CCSD(T) at the basis limit gives H₃Ge–GeH₃ bond insertion by BCl a ΔE‡_ins of 92.12 kJ/mol, an E(products) − E(reactants) of -204.14 kJ/mol and a singlet–triplet splitting of the attacking species of 247.59 kJ/mol. LDA (SIESTA, on a learned potential's structure, single-ζ) predicts that the Ir Σ27(115) GB with S and H interstitials at sites 1 and 3 respectively has a specific resistance of 0.6603 fΩ m². PET-MAD (a learned potential) predicts that the Ir Σ17(410) grain boundary has a grain-boundary energy γ_GB of 1.75 J m-2 and an excess volume per unit area of 0.378 Å. BEEF-vdW (VASP) gives oxygen adsorbed on Ti(0001) an O adsorption energy at 1/4 ML coverage of -5.74 eV, a differential O adsorption energy from 1/4 to 1/2 ML of -5.46 eV, a change in work function at a coverage of 1/4 monolayer of -0.04 eV and a perpendicular O vibrational frequency at 1/4 ML of 452 cm⁻¹. r²SCAN gives the Cu Σ3(112) grain boundary a grain-boundary energy γ_GB of 0.679 J m-2, an excess volume per unit area of 0.130 Å and a specific resistance of 0.1053 fΩ m². PET-MAD (a learned potential) predicts that C transfer between bridging O atoms on the same Si⁴⁺ (Si–O–Si angles 137° and 138°) around site 79 in a-SiO₂ model A has a ΔE of the hop of 0.116 eV and a migration energy barrier of 2.38 eV. PET-MAD (a learned potential) predicts that oxygen diffusion via O–Si⁴⁺–O around site 134 of amorphous SiO₂ model A (Si–O–Si bond angles of 171° and 138°) has a ΔE of the hop of -0.0419 eV and a migration energy barrier of 1.56 eV. PET-MAD (a learned potential) gives oxygen on a monolayer of Al on V on Ru(0001) an O adsorption energy at 1/4 ML coverage of -5.18 eV, a differential O adsorption energy from 1/4 to 1/2 ML of -5.16 eV, an adsorption energy of oxygen on increasing the coverage from 1/2 to 1 ML of -5.64 eV and a perpendicular O vibrational frequency at 1/4 ML of 415 cm⁻¹. PET-MAD (a learned potential) gives O* on +2%-strained Pd_ML/Ag/Pd(111) an O adsorption energy at 1/4 ML coverage of -2.20 eV, a differential O adsorption energy from 1/4 to 1/2 ML of -1.50 eV, an adsorption energy of oxygen on increasing the coverage from 1/2 to 1 ML of -0.139 eV and a perpendicular O vibrational frequency at 1/4 ML of 431 cm⁻¹. a tunnelling model on HSE06 with spin–orbit coupling predicts that Sb for Si in plane 5 (site 1, with 1 Ge and 3 Si as neighbours) at a contact of amorphous Ti0.50(Si,Ge)0.50 on Si0.5Ge0.5, wide sample 2 has a log₁₀ of contact resistivity ρ_c in Ω-cm² of -9.16. PET-MAD (a learned potential) predicts that zinc diffusion via Si⁰–Si²⁺–O in Si(001)/SiO₂ interface model A (entry 10, d(Si–Si) = 2.37 Å, ∠Si–O–Si = 138°) has a ΔE of the hop of 0.491 eV and a migration energy barrier of 1.06 eV. r2SCAN (our DFT code, on a learned potential's structure, coarse mesh) gives a (101̄3) grain boundary in ruthenium doped interstitially with carbon at position 1 a segregation energy per defect of -1.09 eV. RPA (GPAW) gives oxygen adsorbed on Re(0001) an O adsorption energy at 1/4 ML coverage of -3.80 eV and a differential O adsorption energy from 1/4 to 1/2 ML of -3.77 eV. PET-MAD (a learned potential) gives a (10-13) grain boundary in Ru with S in hole 1 and C in hole 3 a segregation energy per defect of -0.615 eV, a grain-boundary energy γ_GB of -0.262 J m-2 and an excess volume per unit area of 0.830 Å. PET-MAD (a learned potential) predicts that N hopping along Ge(for Si¹⁺)-B(for O)-Ge(for Si³⁺) at a Si(001)/SiO2 interface, model B (across 31: Si-O-Si 167°) at +10.0% strain has a ΔE of the hop of -0.596 eV and a migration energy barrier of 1.84 eV. PET-MAD (a learned potential, unrelaxed) gives gallium incorporated on the silicon site surrounded by 3 Ti, 2 Ge and 1 Si (plane 1, site 1) in sample 3 of Si₀.₅Ge₀.₅ contacted with amorphous Ti₀.₆₂(Si,Ge)0.38 a ΔE_seg (bulk reference) of 0.12 eV. PET-MAD (a learned potential) predicts that Si hopping along Si⁴⁺-O-Si⁴⁺ in amorphous SiO2, model G (across 21: Si-O-Si 130°) at +3.0% strain has a ΔE of the hop of -0.551 eV and a migration energy barrier of 1.19 eV. PET-MAD (a learned potential) predicts that the phosphorus atom moving along the Si³⁺–O–Si³⁺ unit (site 6, bond angle 137°) at the boundary between (001) silicon and SiO₂ in model B has a formation energy referenced to the atom in crystalline Si of 4.55 eV and a ΔE of the hop of -0.127 eV. r2SCAN (VASP, relaxed) gives sample 4 of the Si/amorphous Ti₀.₃₃Si₀.₆₇ junction with Si replaced by Ga at site 14 of the film (neighbour shell of 6 Ti and 2 Si) a ΔE_seg (bulk reference) of -0.779 eV, an n-SBH change of 0.00767 eV and a volume change on adding the dopant of 0.859 Å3. kinetic Monte Carlo on PET-MAD (a learned potential) gives oxygen on Au(111), after 3 L of O2 at 350 K a Θ(O) of 0.00 ML. HSE gives O hopping along C(for Si²⁺)-Ge(for Si³⁺)-O at a Si(001)/SiO2 interface, model B (entry 16: Si-Si 2.32 Å, Si-O-Si 138°) at -4.0% strain with charge +1 a defect formation energy relative to the atom in c-Si and an equally charged host of -0.0984 eV and a ΔE of the hop of 5.05 eV. PET-MAD (a learned potential) gives O2 on Os(0001) at -4.8% strain, with oxygen at 1/2 ML an activation energy for O₂ dissociation of 0.00 eV and a dissociative chemisorption energy ΔE_diss of O₂ of -4.70 eV. PET-MAD (a learned potential) gives a Σ3 twist (110) grain boundary in Mo with S for its roomy atom and its tight atom taken out a segregation energy per defect of -1.03 eV, a grain-boundary energy γ_GB of 1.10 J m-2 and an excess volume per unit area of 0.967 Å. r2SCAN (our DFT code, on a learned potential's structure, coarse mesh) gives the second variant of the Cu Σ5(210) GB with interstitial C at site 2 and substitutional O at the large-volume site a segregation energy per defect of -0.871 eV and a grain-boundary energy γ_GB of 0.112 J m-2.